* tetragonal intermetallic AuAg₂In (I4/mmm): r2SCAN lowest zone-centre optic mode frequency (negative when imaginary) 70.83 cm⁻¹
* rhombohedral intermetallic Ba₂IrCu (R3m): PBEsol bulk modulus B 24 GPa
* trigonal Al₃B₃As₄Sb₂ (P3m1), -1.5% biaxial strain parallel to (0001): SG4 (remark: without LO-TO splitting) ω_max(Γ) 620 cm⁻¹
* YPd2Ge2 (I4/mmm): PET-OMat-S (machine-learned potential) (remark: without LO-TO splitting) ω_max(Γ) 256 cm⁻¹
* orthorhombic Na₆TePo₂ (Immm): r2SCAN ε_s 7.4
* NaSnI3 (Cmc21): r2SCAN+rVV10 hole effective mass m_h* harmonically averaged over directions 1.009 m_e
* cubic intermetallic LuIrCoIn (F4̄3m): r2SCAN formation enthalpy -0.39 eV per atom
* monoclinic KYSeS (C2/m): LDA hole effective mass m_h* harmonically averaged over directions 0.445 m_e, mixing enthalpy with respect to P3̄m1 KYS₂ and P3̄m1 KYSe₂ 5.950 meV atom⁻¹